Formula	Symmetry	System	Theory	Remark	Result
Au3 Ge1	Pm-3m, no. 221	-	DFT-PBEsol	-	electronic density of states near the Fermi level (within about 0.2 eV) 0.287 states/eV per atom; modulus of rigidity (Hill average) 8.77 GPa; Hill Young's modulus EH 25.78 GPa; elastic modulus C11 148.3 GPa; elastic modulus C12 131.9 GPa; elastic modulus C44 9.16 GPa
Hf1 Ni1 Si3 Zr1	Amm2, no. 38	-	DFT-HSE06	-	electronic density of states near the Fermi level (within about 0.2 eV) 0.425 states/eV per atom; modulus of rigidity (Hill average) 59.36 GPa; Hill Young's modulus EH 154.2 GPa; Poisson's ratio (Voigt–Reuss–Hill average) 0.299; speed of sound (longitudinal, polycrystalline) 5.422 km/s; isotropic aggregate VS 2.903 km/s
Al4 Ir1	R-3m, no. 166	-	DFT (LDA)	-	electronic density of states near the Fermi level (within about 0.2 eV) 0.414 states/eV per atom
RbLiZnF6	P312	-	HISS	doubtful: a missing or small moment may come from starting with too little spin, or none	electronic density of states near the Fermi level (within about 0.2 eV) 0.955 states/eV per atom
Si1 Zn2	Fm-3m, no. 225	+2% equibiaxial strain in (001), other strain components zero	DFT-PBEsol	-	electronic density of states near the Fermi level (within about 0.2 eV) 0.223 states/eV per atom; average vF 10.05 10⁵ m/s; strain energy per atom 6.511 meV per atom; avg. in-plane stress (+ = tension) 3.370 GPa
Hf2NbGa	P4/mmm	-	MS-B86bl	-	electronic density of states near the Fermi level (within about 0.2 eV) 0.978 states/eV per atom; average vF 3.682 10⁵ m/s
Mn4 Sc1 Ti1	F-43m, no. 216	-	LDA (VWN)	-	electronic density of states near the Fermi level (within about 0.2 eV) 1.378 states/eV per atom; spin polarization near the Fermi level 30.81 %; highest spin moment of any atom 0.421 μ_B
Al4 Ca1 Ga3	P4/mmm, no. 123	lattice fixed to that of SrGa3Al4	r²SCAN+D4	-	electronic density of states near the Fermi level (within about 0.2 eV) 0.231 states/eV per atom
Si4C3Ge	Pmm2	-1% biaxial strain in the (001) plane	DFT-r2SCAN	-	electronic density of states near the Fermi level (within about 0.2 eV) 0.099 states/eV per atom; avg. in-plane stress (+ = tension) -3.268 GPa
C2 Ge1 Si2 Sn1	P3m1, no. 156	-	DFT-PBEsol	-	electronic density of states near the Fermi level (within about 0.2 eV) 0.169 states/eV per atom
S2 Ta1	R-3m, no. 166	under biaxial strain of -0.8% in the (0001) plane	rVV10	-	electronic density of states near the Fermi level (within about 0.2 eV) 0.519 states/eV per atom; average vF 5.078 10⁵ m/s; strain energy per atom 1.445 meV per atom; avg. in-plane stress (+ = tension) -1.498 GPa
Cu3 Si2 Y1	Cmmm, no. 65	-	DFT-HSE06	-	electronic density of states near the Fermi level (within about 0.2 eV) 0.231 states/eV per atom